First-principles data

Crystal	Symmetry	Case	Theory	Remark	Result
wurtzite Al$_{0.75}$Sc$_{0.25}$N in which Si replaces 4.17% of the cations and C replaces 4.17% of the anions	-	0 GPa, Al$_{34}$Sc$_{12}$Si$_{2}$C$_{2}$N$_{46}$ quasirandom supercell, single configuration	r²SCAN+rVV10	-	volume per cation site 22.42 Å^3; axial ratio 1.548; average internal parameter u 0.3917
amorphous HfO$_{2}$ with 6.7×10¹⁴ OH/cm²	-	tetrakis(ethylmethylamido)hafnium adsorbed on a full inhibitor layer of bis(dimethylamino)dimethylsilane (bound by SiMe2(NMe2)2 + H* → SiC4H12N* + C2H7N; 1.7 per nm²), 1.19 nm² surface unit cell, gas-phase pressure of 10 Pa	transition-state theory on optB88-vdW//r²SCAN+rVV10	not checked against measurements; one patch of a glass that a learned potential made; with estimated vibrations	lg θ$_{eq}$ for molecular adsorption at 250 °C, with no reactions considered -4.7
amorphous oxide with a metal composition of In:Ga:Zn = 5:1:3	-	O atom (neighbours In at 2.11 Å (which has 5 O), In at 2.14 Å (5 O), In at 2.14 Å (5 O); 2.38 Å from the defect) at an O vacancy (charge +1; the missing O was bonded to 3 In and 1 Zn; nearest metals Zn at 1.8 Å, In at 2.1 Å, In at 2.2 Å, In at 2.8 Å and Zn at 3.0 Å)	r2SCAN meta-GGA	not checked against measurements; a learned potential made the glass; it may ionize in a larger cell; this form is never the stable one in HSE06	A$_{iso}$(¹⁷O) -64.4 MHz; smallest-magnitude principal value of the ¹⁷O hyperfine tensor -58.1 MHz; oxygen-17 principal hyperfine parameter A of intermediate magnitude -58.7 MHz; ¹⁷O hyperfine principal value (largest in magnitude) -76.5 MHz
clean Cu(111) surface	-	C atom (bonded to 3 H and S) of intact adsorbed MeSO3H, at a coverage of 1.14/nm²	PBEsol ΔSCF on r²SCAN+rVV10 geometries	its lab check passed, but had no case like this	E$_{B}$(C 1s) (E$_{F}$ = 0, calibrated to one experimental line) 285.54 eV
single H substituting for one O in amorphous In–Zn oxide of composition In:Zn = 1:1	-	q = +1, d(H–In) = 1.79 Å, 2.29 Å, d$_{min}$(H···O) = 2.93 Å	r2SCAN meta-GGA	a learned potential made the glass; this method's wavenumbers just missed their lab check	largest harmonic wavenumber of the hydrogen vibrations 1517 cm^-1; Bader charge of H -0.43 e
amorphous InGaZnO4 (cooled at 270 K/ps)	-	In atom (bonded to 5 O; 3.83 Å from the defect) at interstitial H (charge -1; as a hydroxyl; nearest metals Ga at 2.4 Å, In at 2.5 Å, Zn at 2.5 Å, In at 2.8 Å and In at 2.8 Å)	LAK on r²SCAN geometries	such values missed their lab check, which had only other elements; a learned potential made the glass; metals trap two of the electrons, and in HSE06 such forms are almost never as stable as charge +1; includes a lasting rearrangement of the glass	¹¹⁵In nuclear quadrupole coupling constant (C_Q) 245 MHz
Cu1 Lu1 Sb2	P4/nmm	relaxed using the r2SCAN functional	LAK	-	resistivity–mean free path product for transport along a, constant-λ approximation 14.3 ×10⁻¹⁶ Ω m²; ρ₀λ product along c (constant mean free path approximation) 39.7 ×10⁻¹⁶ Ω m²; ρλ product (constant mean free path, from the direction-averaged conductivity) 18.2 ×10⁻¹⁶ Ω m²
third transition state in the aqueous cleavage of the Si-N bond of Si(NH2)2F-N(SiH3)2 (a cluster model of silicon nitride) by acid hydrolysis with H3O⁺	-	3 further explicit waters, etchant at 1 mol/L, associative path; at this point: 2 H transfers	B3LYP-D4/C-PCM	-	interatomic distance r(Si-N) for the bond to the departing group 1.749 Å; imaginary-mode frequency ν$_{i}$ (magnitude) 453 cm^-1
Ga$_{2}$O$_{3}$ with an amorphous structure	-	reaction Ga-O + H2O → Ga-OH + H-O of one molecule with one Ga-O bond, reaction product for a single bond of length 1.89 Å selected for low TS energy, target Ga bound to 5 O, departing O bound to 3 Ga at 103° and 118° from the bond	r²SCAN+rVV10	a learned potential made the glass; other bonds change too	net charge on the attacked Ga by Bader partitioning 1.96 e; AIM charge on the departing oxygen atom -1.29 e; q$_{Bader}$(O of the molecule) -1.31 e; net atomic charge of the transferred H from Bader analysis 0.66 e
reaction SiF₂I₂(a) → SiFI₂(a) + F(a) on RhSi(011) in the MnP structure with Si termination (axes b < a < c)	-	-	harmonic transition-state theory on RPBE//rev-vdW-DF2	the path may rise further; only an estimate, as no saddle converged; further bonds break past the saddle; the reactant is unbound in this method, so this means little	lg(k$_{fwd}$/s⁻¹) at 200 °C 8.4; lg(k$_{fwd}$/s⁻¹) at 300 °C 9.0; lg(k$_{fwd}$/s⁻¹) at 400 °C 9.4
gaseous Ge(hmds)	-	name: (bis(trimethylsilyl)amido)germanium	binary-encounter-Bethe (BEB) theory on Hartree-Fock orbitals with an ωB97M-V threshold	not checked against measurements	rate coefficient for ionization by electron impact (Maxwell–Boltzmann distribution, k_BT_e = 2 eV) 1.8e-15 m³/s; rate coefficient for ionization by electron impact (Maxwell–Boltzmann distribution, k_BT_e = 3 eV) 9.1e-15 m³/s; rate coefficient for ionization by electron impact (Maxwell–Boltzmann distribution, k_BT_e = 5 eV) 4.6e-14 m³/s; rate coefficient for ionization by electron impact (Maxwell–Boltzmann distribution, k_BT_e = 10 eV) 2.2e-13 m³/s
amorphous oxide with a metal composition of In:Ga:Zn = 2:1:3	-	O atom (bonded to 2 In and 2 Zn at 1.91 to 2.43 Å), defect-free, melt-quenched sample 1	r²SCAN with semicore states	such values missed their lab check; a learned potential made the glass	nuclear quadrupole coupling constant C_Q of ¹⁷O -1.48 MHz